Simulation summary

Within hybrid DFT (HSE06), AsBeP [P41212] is found to have an E_f of -0.30 eV atom⁻¹. Within DFT (r2SCAN), NaSe4Y3 [Cmmm] is found to have an E_f of -2.01 eV atom⁻¹. Within DFT (r2SCAN), HfLu2O5 [Cmcm] is found to have an E_f of -3.81 eV atom⁻¹. C20H56Br [C2] was studied in r2SCAN+rVV10, where its E_f equals -0.19 eV atom⁻¹. BCuLi2N2 [P42/mnm] was studied in r2SCAN+rVV10, where its E_f equals -0.67 eV atom⁻¹. Within DFT (r2SCAN), Fe3O5 [Cmcm] is found to have an E_f of -1.54 eV atom⁻¹. CuGdLaO6Ti [P21] was studied in r2SCAN+U, where its E_f equals -3.10 eV atom⁻¹. Within DFT (r2SCAN), Al4O12Si3 [C2/m] is found to have an E_f of -3.06 eV atom⁻¹. nitrogen(III) fluoride (NF3) [Pa-3] was studied in r2SCAN+rVV10, where its E_f equals -0.57 eV atom⁻¹. Within DFT (r2SCAN), P2S6Tb7 [Fm-3m] is found to have an E_f of -2.29 eV atom⁻¹. PtRe7 [P-6m2] was studied in DFT (r2SCAN), where its E_f equals -0.10 eV atom⁻¹. Within DFT (LDA), YPt2Be2 [I4/mmm] is found to have an E_f of -0.88 eV atom⁻¹.